Calculated properties

second intermediate in the aqueous cleavage of the Si-N bond of Si(OSiH3)(NH2)2-NHSiH3 (a cluster model of silicon oxynitride) by H2F3⁻, 3 further explicit waters, etchant at 1 mol/L, associative path; at this point: adduct | B3LYP-D4/C-PCM | interatomic distance r(Si-N) for the bond to the departing group: 1.714 angstrom | Si-F bond length (entering group): 1.720 angstrom | bond angle between the newly attached and departing groups: 91 degrees
fourth transition state in the aqueous cleavage of the Si-N bond of Si(CH3)(NH2)2-NHSiH3 (a cluster model of SiCN) by water (helped by NH3), 3 further explicit waters, etchant at 1 mol/L, associative path; at this point: H transfer | B3LYP-D4/C-PCM | interatomic distance r(Si-N) for the bond to the departing group: 2.013 angstrom | magnitude of the imaginary wavenumber: 751 cm^-1
the second transition state in the aqueous cleavage of the Si-N bond of Si(OH)3-NHSi(NH2)3 (a cluster model of silicon nitride) by HF, 3 further explicit waters, etchant at 1 mol/L, associative path; at this point: Si-N breaks | B3LYP-D4/C-PCM | interatomic distance r(Si-N) for the bond to the departing group: 2.405 angstrom | magnitude of the imaginary wavenumber: 136 cm^-1
first intermediate of the wet-etch step in which aqueous HF breaks the Si-N bond of the silicon nitride cluster SiF3-NHSiH3, 1 further explicit water, etchant at 1 mol/L, associative path; at this point: adduct | B3LYP-D4/C-PCM | interatomic distance r(Si-N) for the bond to the departing group: 1.706 angstrom